First-principles data

formula  system  theory  mean separation of the defect's silicon atom from 3 neighbouring oxygen atoms [Å]
hafnon (hafnium silicate)  complex formed by a La-on-Hf substitution and Si on the Hf site, charge state -2, C1 symmetry  HSE06 at r2SCAN's lattice  1.734
monoclinic hafnium oxide  complex formed by a Si-on-Hf substitution and the Cu interstitial, charge state 0, C1 symmetry  RPBE at r2SCAN's lattice  1.662